{"formula": "corundum-type Ga₂O₃", "case": "bromine-on-oxygen substitution", "xc": "HSE06", "distance from the Br atom to its nearest neighbour, Ga (charge +1) [Å]": 2.28, "displacement of the Br atom from the lattice site (charge +1) [Å]": 0.18}